First-principles data

At the PET-OMat-S (machine-learned potential) level, cubic Ca<sub>6</sub>Cd<sub>2</sub>N [Fm-3m, cubic] shows an enthalpy of formation of -0.45 eV/atom.
According to PBE+U, rhombohedral Eu<sub>6</sub>Ir<sub>2</sub>N<sub>6</sub>O [R-3, rhombohedral] has an enthalpy of formation of -1.00 eV/atom.
At the LDA level, trigonal Li<sub>3</sub>LaAs<sub>2</sub> [P-3m1, trigonal] shows an enthalpy of formation of -1.07 eV/atom.
According to HSE06, tetragonal Ru<sub>2</sub>NiPdSi<sub>2</sub> [P4/mmm, tetragonal] has an enthalpy of formation of -0.39 eV/atom.
At the HSE06 level, Mg4IrAuIn2 [P-6m2] shows an enthalpy of formation of -0.39 eV/atom.
At the rev-vdW-DF2 level, monoclinic ordered In<sub>0.75</sub>Ga<sub>0.25</sub>Te<sub>0.25</sub>Se<sub>0.75</sub> [Pm, monoclinic] (ordered, space group Pm, 33% unlike pairs) shows an enthalpy of formation of -0.42 eV/atom.
At the PBEsol level, rhombohedral LaZrC<sub>2</sub> [R-3m, rhombohedral] shows an enthalpy of formation of -0.17 eV/atom.
At the r2SCAN level, orthorhombic HfV<sub>2</sub>C<sub>2</sub> [Immm, orthorhombic] shows an enthalpy of formation of -0.79 eV/atom.
At the rMS-RPBEl level, BaNiSnGe2 [I4mm] (remark: doubtful: it includes the strain energy of another functional's geometry) shows an enthalpy of formation of -0.45 eV/atom.
According to r²SCAN+D3(BJ), ZrTi2Pd5 [Imm2] has an enthalpy of formation of -0.68 eV/atom.
According to PET-OMat-S (machine-learned potential), RbMg3CdP3 [Pmm2] has an enthalpy of formation of -0.55 eV/atom.
According to HSE06, tetragonal Hf<sub>3</sub>Ru<sub>2</sub>Ni [I4/mmm, tetragonal] (ordered, space group I4/mmm, 67% unlike pairs) (remark: doubtful: it includes the strain energy of another functional's geometry) has an enthalpy of formation of -0.74 eV/atom.
According to PBEsol, tetragonal CuIn<sub>3</sub>Sb<sub>2</sub>S<sub>2</sub> [P-4m2, tetragonal] has an enthalpy of formation of -0.20 eV/atom.
According to SevenNet-0 (machine-learned potential), hexagonal In<sub>5</sub>C<sub>3</sub>As [P6<sub>3</sub>mc, hexagonal] has an enthalpy of formation of 0.76 eV/atom.
According to r²SCAN-L, tetragonal VCo [P4/nmm, tetragonal] has an enthalpy of formation of -0.12 eV/atom.
According to r2SCAN, TiMnFeGa [P-43m] (remark: doubtful) has an enthalpy of formation of -0.27 eV/atom.
At the MACE-MPA-0 (machine-learned potential) level, trigonal VNi<sub>4</sub>Si<sub>5</sub> [P3m1, trigonal] shows an enthalpy of formation of -0.33 eV/atom.
According to PBEsol, tetragonal ordered Hf<sub>0.5</sub>Zr<sub>0.5</sub>CoPtZn [P-4m2, tetragonal] has an enthalpy of formation of -0.56 eV/atom.
According to SevenNet-0 (machine-learned potential), V6SnGe [Pm-3] has an enthalpy of formation of -0.20 eV/atom.
According to PBEsol, orthorhombic Sc<sub>4</sub>CoGa<sub>3</sub> [Pmm2, orthorhombic] has an enthalpy of formation of -0.55 eV/atom.
According to r2SCAN, monoclinic TaWO<sub>5</sub> [C2/c, monoclinic] has an enthalpy of formation of -2.56 eV/atom.
According to HSE06, monoclinic LiAgPbSe<sub>2</sub> [P2/c, monoclinic] has an enthalpy of formation of -0.62 eV/atom.
According to r2SCAN, tetragonal RhPd [I4<sub>1</sub>/amd, tetragonal] has an enthalpy of formation of 0.09 eV/atom.
At the MS-PBEl level, tetragonal Ba<sub>2</sub>Pt<sub>3</sub>AgSn<sub>4</sub> [P-4m2, tetragonal] shows an enthalpy of formation of -0.75 eV/atom.